DFT results

- Mg3MoN4 (space group Pmn2_1, no. 31): DFT (r2SCAN) formation energy from the elements -1.00 eV per atom
- Ge2SnTe6 (space group C2/c, no. 15): DFT-PBEsol Voigt–Reuss–Hill shear modulus 9.10 GPa, VRH Young's modulus 23.17 GPa, isotropic Poisson ratio (VRH) 0.274, vL (polycrystal) 2.272 km/s, shear sound speed (polycrystalline) 1.268 km/s
- AsBiGe2Se5 (space group Cm, no. 8): hybrid DFT (HSE06) average volume per atom 27.0 Å³/atom
- Ga4HgSb4Te (space group R3m, no. 160), -1% uniaxial strain along [11-20]: B3PW91 (remark: doubtful: differences from other cells or methods may come from unequal k-meshes, smearings or other settings) calculated energy band gap 0.74 eV
- CrB-type vanadium monoboride (space group Cmcm, no. 63): RPA@r2SCAN formation energy from the elements -0.84 eV per atom; vs experiment: formation enthalpy -138.49 kJ/mol, or -0.71768 eV/atom (298 K)
- 3C-silicon carbide (space group F-43m, no. 216): GAM calculated energy band gap 1.96 eV; vs experiment: band gap 2.36 eV (3C, 300 K)
- ordered CsSnCl2.5I0.5 (space group Amm2, no. 38), +1% biaxial strain in the (001) plane: MACE-MPA-0 (machine-learned potential) (remark: without LO-TO splitting) highest phonon wavenumber at q = 0 (without LO–TO splitting) 255 cm^-1
- Hf3TiC4 (space group I4/mmm): r2SCAN+SOC average volume per atom 11.9 Å³/atom
- InSiTi6 (space group P-6m2, no. 187): WC density of states within about 0.2 eV of the Fermi energy 0.855 states/eV per atom
- Zr3PtAl3Si2 (space group P-62m): DFT-PBEsol (remark: without LO-TO splitting) highest phonon wavenumber at q = 0 (without LO–TO splitting) 364 cm^-1
- CuGa2Pd2Y (space group P-3m1, no. 164): DFT-PBEsol average volume per atom 16.6 Å³/atom
- Cd3PbS2Te2 (space group P3m1, no. 156): TASK calculated energy band gap 1.50 eV